At the r²SCAN level, CaGe4LaPd2 (Amm2, #38) shows a L* of 73, a colour parameter a* of 3, a b* value of 2 and a chroma C* of 4.
At the r²SCAN level, Ag3Mg2Zn2 (C2/m, #12) shows a L* of 86, a colour parameter a* of -1, a b* value of -4 and a chroma C* of 4.
At the r²SCAN+rVV10 level, As4O3Sr10 (I4/mmm, #139) shows a L* of 47, a colour parameter a* of -5, a b* value of -18 and a chroma C* of 19.
According to r²SCAN, Mg4SrY (F-43m, #216) has a L* of 75, a colour parameter a* of 22, a b* value of -1 and a chroma C* of 22.